Calculated properties

When MgO (magnesium oxide) is calculated with DFT-LDA, the hole mass (harmonic mean over directions) is 0.866 m_e.

When ordered CuAl₀.₅Ga₀.₅O₂ (P3̄m1, no. 164) is calculated with PW91 (remark: doubtful), the hole mass (harmonic mean over directions) is 3.776 m_e.

We ran DFT (PBE) on B3N2P (Imm2) (remark: doubtful) and found that its hole mass (harmonic mean over directions) is 0.361 m_e.

When InAlZnO₄ (indium aluminum zinc oxide) (R3m, no. 160) ((0001) biaxial strain, ε = +1%) is calculated with DFT (PBE) (remark: doubtful), the hole mass (harmonic mean over directions) is 2.771 m_e.

When LiF (lithium fluoride) (+1.6% uniaxial deformation along [001]) is calculated with DFT (PBEsol) (remark: doubtful), the hole mass (harmonic mean over directions) is 2.411 m_e.

We ran rSCAN on Hf3N2O3 (Cmcm) (at 2 GPa) and found that its hole mass (harmonic mean over directions) is 0.983 m_e.

We ran DFT (PBE) on ordered PbZr₀.₅Hf₀.₅O₃ (I4mm, no. 107) and found that its hole mass (harmonic mean over directions) is 0.610 m_e.

When GeC₃O₈ (C2, no. 5) is calculated with optB88-vdW, the hole mass (harmonic mean over directions) is 2.012 m_e.

We ran r2SCAN meta-GGA on Ba₂SnTiO₆ (barium tin titanium oxide) (Amm2, no. 38) (+1.5% strain along [001], no Poisson relaxation) (remark: doubtful) and found that its hole mass (harmonic mean over directions) is 1.189 m_e.

When cubic SrF₂ ((110) biaxial strain, ε = +1.6%) is calculated with DFT-LDA, the hole mass (harmonic mean over directions) is 2.082 m_e, the energy relative to the unstrained cell is 1.921 meV/atom and the mean in-plane stress, positive in tension is 2.157 GPa.

When La₂YLuO₆ (lanthanum yttrium lutetium oxide) (Pm, no. 6) is calculated with DFT (PBE) (remark: doubtful), the hole mass (harmonic mean over directions) is 7.537 m_e.

When Li₆TeO₆ (R3̄, no. 148) is calculated with DFT-LDA (remark: doubtful), the hole mass (harmonic mean over directions) is 5.684 m_e.